First-principles data

Task: estimate the DFT-LDA result for Y4Zn2Ge2AsN7 (space group Cm) (close pair) (remark: doubtful: it includes the strain energy of another functional's geometry).
Answer: energy change ΔE on forming the pair from isolated defects 3.967 eV

Q: What does r2SCAN+rVV10 give for Mg7InCu2Ga2 (space group I222) (close pair) (remark: doubtful: it includes the strain energy of another functional's geometry)?
A: The energy change ΔE on forming the pair from isolated defects is 0.185 eV.

Task: estimate the DFT-LDA result for Sc$_{10}$TaGe$_{5}$ (space group C2/m, no. 12) (small pair separation) (remark: doubtful: it includes the strain energy of another functional's geometry).
Answer: energy change ΔE on forming the pair from isolated defects -0.163 eV

Q: What does CHGNet 0.3.0 (machine-learned potential) give for Y$_{7}$RuO$_{12}$ (space group P$\bar{1}$, no. 2) (two solute atoms far from each other) (remark: doubtful: the cells may differ in a second way, such as a distortion that only some of them made, so their differences needn't come from the stated change)?
A: The energy change ΔE on forming the pair from isolated defects is 0.124 eV.

Q: What does rMS-RPBEl give for RuSi$_{7}$Ge$_{8}$ (space group Cm, no. 8) (small pair separation) (remark: doubtful: it includes the strain energy of another functional's geometry)?
A: The energy change ΔE on forming the pair from isolated defects is 0.201 eV.

Q: What does r²SCAN give for Sn$_{5}$PbSiO$_{8}$ (space group P1, no. 1) (small pair separation) (remark: doubtful: the cells may differ in a second way, such as a distortion that only some of them made, so their differences needn't come from the stated change)?
A: The energy change ΔE on forming the pair from isolated defects is -0.340 eV.

Q: What does PET-OMAD-S (machine-learned potential) give for GaSn$_{7}$Si$_{6}$Ge$_{10}$ (space group P1, no. 1) (intermediate pair)?
A: The energy change ΔE on forming the pair from isolated defects is 0.157 eV.

Task: estimate the HSE12s result for Cs8SeCl5Br2 (space group P2/m) (far pair) (remark: doubtful: it includes the strain energy of another functional's geometry).
Answer: energy change ΔE on forming the pair from isolated defects -0.001 eV